First-principles data

## amorphous Si$_{3}$N$_{4}$ with 4.3×10¹⁴ cm⁻² NH$_{2}$ and 4.3×10¹⁴ cm⁻² NH, reaction [C2F3O2]* + Ru(tmm)(CO)3 → [C2F3O2]Ru(tmm)(CO)2* + CO (Ru(tmm)(CO)3 = tricarbonyl(trimethylenemethane)ruthenium) at a full inhibitor layer of CF3COOH (bound by CF3COOH + NH2* → C2O2F3* + NH3; 3.4 per nm²), less one molecule per cell,, 1.16 nm² periodic slab model
ωB97M-V//r²SCAN+rVV10 results
remark: not checked against measurements; an unconfirmed saddle; its edge-sharing tetrahedra may be unusually reactive; one patch of a glass that a learned potential made; the slab has a lower form
transition-state energy (relative to the separated reactants): 0.95 eV
activation barrier (from the adsorbed state): 1.73 eV

## amorphous SiO2 with 4.1 OH per nm², reaction [C2H5O]* + MoO2Cl2 → Cl* + [C2H5O]MoO2Cl at a full inhibitor layer of ethanol (bound by EtOH + OH* → C2H5O* + H2O; 3.4 per nm²), less one molecule per cell,, 1.45 nm² cell
ωB97M-V//r²SCAN+rVV10 results
remark: not checked against measurements; one patch of a glass that a learned potential made; the slab has a lower form
transition-state energy (relative to the separated reactants): 0.41 eV
activation barrier (from the adsorbed state): 1.12 eV
reaction energy (from the separated reactants to the adsorbed products): -0.01 eV
reaction energy (from the separated reactants to the separated products): 0.48 eV

## amorphous Al$_{2}$O$_{3}$ with 7.2×10¹⁴ OH/cm², reaction Mo(CO)6 → Mo(CO)5* + CO at a full inhibitor layer of hexanethiol (bound by HexSH + OH* → C6H13S* + H2O; 4.5 per nm²), 1.11 nm² periodic slab model
r²SCAN+rVV10 results
remark: not checked against measurements; from a constrained structure, not a true saddle; one patch of a glass that a learned potential made; the slab has a lower form
transition-state energy (relative to the separated reactants): 4.56 eV
activation barrier (from the adsorbed state): 5.01 eV

## bare W(110), reaction [C6H13S]* + MoCl5 → Cl* + [C6H13S]MoCl4 at a full inhibitor layer of hexanethiol (bound by HexSH → C6H13S* + ½ H2; 6.1 per nm²), less one molecule per cell,, 1.48 nm² cell
optB88-vdW//r²SCAN+rVV10 results
remark: not checked against measurements; from a constrained structure, not a true saddle; the reference layer relaxed to a lower form; the top may be a constrained point on the way into the layer
transition-state energy (relative to the separated reactants): -0.44 eV

## amorphous Ta$_{2}$O$_{5}$ with 4.7×10¹⁴ OH/cm², reaction O-H* + Ru(tmm)(CO)3 → O-Ru(CO)3(tmm·H)* (Ru(tmm)(CO)3 = tricarbonyl(trimethylenemethane)ruthenium) at a full inhibitor layer of trimethoxy(propyl)silane (bound by Si(nPr)(OMe)3 + H* → SiC5H13O2* + CH4O; 1.6 per nm²), 1.27 nm² periodic slab model
optB88-vdW//r²SCAN+rVV10 results
remark: not checked against measurements; a higher saddle may lie on the way; an unconfirmed saddle; one patch of a glass that a learned potential made; the slab has a lower form
transition-state energy (relative to the separated reactants): 0.55 eV
activation barrier (from the adsorbed state): 1.44 eV
shift of the transition-state energy by the inhibitor (inhibited less uninhibited surface, each at its best site): 0.49 eV

## TiO$_{2}$ in non-crystalline form, reaction Ti-O + NH3 → Ti-NH2 + H-O of one molecule with one Ti-O bond, lowest-lying among such bonds considered
PBE0-D3(BJ) on r²SCAN+rVV10 geometries results
remark: barely checked against measurements; a learned potential made the glass; probably about 0.2 eV too low, to judge by coupled cluster on molecules; the search is unsure in glasses with a metal; the attacked bond doesn't fully break
transition-state energy (relative to the free gas and the empty glass): 0.43 eV

## clean (111) surface of copper, reaction Ru(EtCp)2 → Ru(EtCp)* + EtCp* (Ru(EtCp)2 = bis(ethylcyclopentadienyl)ruthenium) at a full inhibitor layer of pyridine (bound by pyridine → C5H4N* + ½ H2; 4.7 per nm²), 1.48 nm² periodic slab model
r²SCAN+rVV10 results
remark: not checked against measurements; a surface atom is drawn up, over an unknown barrier; from a constrained structure, not a true saddle
transition-state energy (relative to the separated reactants): 3.75 eV
activation barrier (from the adsorbed state): 4.37 eV
shift of the transition-state energy by the inhibitor (inhibited less uninhibited surface, each at its best site): 3.88 eV

## bare TiN(100) surface, reaction Ru(EtCp)2 → C14H17Ru* + H* (by C-H scission, on the surface's metal atoms; Ru(EtCp)2 = bis(ethylcyclopentadienyl)ruthenium) at a full inhibitor layer of hexanethiol (bound by HexSH → C6H13S* + ½ H2; 5.6 per nm²), 1.78 nm² periodic slab model
r²SCAN+rVV10 results
remark: not checked against measurements; from a constrained structure, not a true saddle
transition-state energy (relative to the separated reactants): 6.55 eV
shift of the transition-state energy by the inhibitor (inhibited less uninhibited surface, each at its best site): 6.22 eV

## clean (0001) surface of ruthenium, reaction HfCl4 → HfCl3* + Cl* at a full inhibitor layer of 1,2,4-triazole (bound by triazole → C2H3N3*; 3.8 per nm²), less one molecule per cell,, 1.57 nm² periodic slab model
rev-vdW-DF2//r²SCAN+rVV10 results
remark: not checked against measurements; an unconfirmed saddle; the inhibitors move aside, over an unknown barrier
transition-state energy (relative to the separated reactants): -2.61 eV
shift of the transition-state energy by the inhibitor (inhibited less uninhibited surface, each at its best site): -0.28 eV

## Si$_{2}$N$_{2}$O in non-crystalline form, reaction Si-O + HCl → Si-Cl + H-O of one molecule with one Si-O bond, for one representative 1.64 Å Si–O bond, attacked Si coordinated by 1 O and 3 N, leaving O by 2 Si, Si–O–Si angle 126°
rev-vdW-DF2 on r²SCAN+rVV10 geometries results
remark: barely checked against measurements; a learned potential made the glass; probably about 0.2 eV too low, to judge by coupled cluster on molecules
transition-state energy (relative to the free gas and the empty glass): 2.78 eV
activation barrier (from the molecule's lowest state beside the bond): 2.76 eV

## amorphous HfO$_{2}$ with 6.7×10¹⁴ OH/cm², reaction [C11H19O2]* + HfCl4 → Cl* + [C11H19O2]HfCl3* at a full inhibitor layer of 2,2,6,6-tetramethyl-3,5-heptanedione (enol) (bound by Hthd + OH* → C11H19O2* + H2O; 1.7 per nm²), 1.19 nm² periodic slab model
ωB97M-V//r²SCAN+rVV10 results
remark: not checked against measurements; an unconfirmed saddle; one patch of a glass that a learned potential made
transition-state energy (relative to the separated reactants): -0.60 eV
activation barrier (from the adsorbed state): -0.05 eV

## clean (110) surface of molybdenum, reaction Mo(PhEt)2 → C16H19Mo* + H* (by C-H scission; Mo(PhEt)2 = bis(ethylbenzene)molybdenum) at a full inhibitor layer of butanal (bound by butanal → C4H7O* + ½ H2; 5.9 per nm²), 1.54 nm² periodic slab model
rev-vdW-DF2//r²SCAN+rVV10 results
remark: not checked against measurements; an unconfirmed saddle
transition-state energy (relative to the separated reactants): 2.62 eV
activation barrier (from the adsorbed state): 3.19 eV
shift of the transition-state energy by the inhibitor (inhibited less uninhibited surface, each at its best site): 5.70 eV